DFT results

tetragonal Hf₂VAuN (space group P4/mmm) by r²SCAN -> mean Hf Bader volume 13.4 Å3, mean V Bader volume 11.9 Å3, mean Au Bader volume 28.1 Å3, mean N Bader volume 11.0 Å3